First-principles data

SCAN+rVV10 gives a two-dimensional (2D) nanosheet of tin zirconium fluoride (Sn2ZrF8) in C2/m, monoclinic (2 layers thick) a calculated smallest direct gap of 4.694 eV. r2SCAN+D3(BJ)-ATM gives a neutral Se vacancy in Y6Ge3Se2Te in C2/m (36-atom cell, from the pure elements) (remark: doubtful: it includes the strain energy of another functional's geometry) a formation energy of 5.12 eV.